First-principles data

## H-passivated Si(110) (one H per top-layer Si) after substitution of F for H at 0.8 nm⁻², recoil ejection of F from the surface, kick along the outward normal to the F atom, which has 1 F-Si bond to the surface and is outermost, 1.25 nm² cell at 0 K
RPBE on r2SCAN geometries results
remark: the same calculation in r2SCAN missed its lab check on differences between elements' cohesive energies
E_removal (neutral F to infinite separation, unrelaxed): 5.57 eV

## initially bare Ge(100), with buckled dimers (p(2×2)), then modified (added F: 6.3 per nm²), recoil ejection of GeF from the surface, kick along the outward normal to the group GeF as a whole, which has 3 Ge-Ge bonds to the surface and whose Ge lies 1.64 Å below the highest atom, 1.28 nm² cell at 0 K
RPBE on r2SCAN geometries results
remark: the same calculation in r2SCAN missed its lab check on differences between elements' cohesive energies
single-point removal energy of neutral GeF with no geometry optimization: 3.71 eV

## clean Al(110) surface after addition of 17.8 O/nm², recoil ejection of O from the surface, kick along the outward normal to the O atom, which has 2 O-Al bonds to the surface and is outermost, 0.90 nm² cell at 0 K
PBEsol on r2SCAN geometries results
remark: the same calculation in r2SCAN missed its lab check on differences between elements' cohesive energies
E_removal (neutral O to infinite separation, unrelaxed): 9.19 eV

## HfO₂(1̄11) in its monoclinic phase, terminated by 2.3 terminal and 2.3 bridging OH per square nanometre, with OH then replaced by Cl at a density of 3.1 per square nanometre, recoil ejection of Hf from the surface, kick along the outward normal to the Hf atom, which has 5 Hf-O and 2 Hf-Cl bonds to the surface and lies 1.83 Å below the highest atom, 1.31 nm² cell at 0 K
RPBE on r2SCAN geometries results
remark: not checked against measurements
E_removal (neutral Hf to infinite separation, unrelaxed): 22.02 eV

## clean Mo(110) surface after addition of 1.2 F/nm², recoil ejection of F from the surface, kick along the outward normal to the F atom, which has 3 F-Mo bonds to the surface and is outermost, 0.84 nm² cell at 0 K
RPBE on r2SCAN geometries results
remark: the same calculation in r2SCAN missed its lab check on differences between elements' cohesive energies
E_removal (neutral F to infinite separation, unrelaxed): 4.75 eV

## α-cristobalite SiO₂(101) at a coverage of 4.9 F/nm², recoil ejection of Si from the surface, kick along the outward normal to the Si atom, which has 4 Si-O bonds to the surface and lies 2.44 Å below the highest atom, 1.63 nm² cell at 0 K
r2SCAN+rVV10 on r2SCAN geometries results
remark: not checked against measurements
E_removal (neutral Si to infinite separation, unrelaxed): 21.75 eV

## hydroxylated alpha-Al₂O₃(0001) (15.3 bridging OH/nm²), recoil ejection of H from the surface, kick along the outward normal to the H atom, which has 1 H-O bond to the surface and is outermost, 1.37 nm² cell at 0 K
RPBE on r2SCAN geometries results
remark: not checked against measurements
E_removal (neutral H to infinite separation, unrelaxed): 4.78 eV

## initially bare β-Si3N4(10-10), then modified (added HF: 0.8 per nm²), recoil ejection of NH from the surface, kick along the outward normal to the group NH as a whole, which has 2 N-Si bonds to the surface and whose N lies 2.06 Å below the highest atom, 1.32 nm² cell at 0 K
HSE06 on r2SCAN geometries results
remark: not checked against measurements
single-point removal energy of neutral NH with no geometry optimization: 7.01 eV